Simulation summary

1. m-HfO₂, Ru at an interstitial site (Ruᵢ), charge +1, spin 1/2, about Ci symmetry, nucleus: O with 4 Hf at 2.13 to 2.28 Å, 3.37 Å from the atom with the most spin, mean of 2 alike: r2SCAN on HSE06 geometries (remark: in a test radical the isotropic part was over 25% off the all-electron value) a_iso(¹⁷O) -1.52 MHz, b(¹⁷O) in A∥ = a + 2b -0.71 MHz
2. α-quartz O₂Si in P3₂21, No. 154, F-H pair (F_O–Hᵢ), charge +1, spin 1/2, about C1 symmetry, nucleus: O with 2 Si at 1.59 to 1.64 Å, 2.34 Å from the atom with the most spin: r2SCAN on HSE06 geometries (remark: this charge is never the stable one; in a test radical the isotropic part was over 25% off the all-electron value) a_iso(¹⁷O) -13.2 MHz, b(¹⁷O) in A∥ = a + 2b -10.9 MHz
3. α-Al₂O₃, Cu incorporated on the Al sublattice (CuAl), charge 0, spin 1, about C3 symmetry, nucleus: O with 3 Al at 1.84 to 1.95 Å and 1 Cu at 1.93 Å, 1.93 Å from the atom with the most spin, mean of 3 alike: r2SCAN on HSE06 geometries (remark: in a test radical the isotropic part was over 25% off the all-electron value) a_iso(¹⁷O) -28.9 MHz, b(¹⁷O) in A∥ = a + 2b -13.3 MHz
4. InGaZnO4 in P2/m, N on O's site next to Zn on Ga's site, Ga and Zn ordered in rows, charge +3, spin 1/2, on the O site with 1 Ga and 3 In at a mean 2.15 Å, about C1 symmetry, nucleus: O with 1 N at 1.34 Å, 1 Zn at 2.10 Å and 1 In at 2.32 Å, 1.34 Å from the atom with the most spin: PBEsol on HSE06 geometries a_iso(¹⁷O) -7.98 MHz, b(¹⁷O) in A∥ = a + 2b -31.5 MHz, quadrupolar coupling constant χ of oxygen-17 -10.5 MHz, integrated spin magnetization in the atom's Voronoi volume 0.186 electrons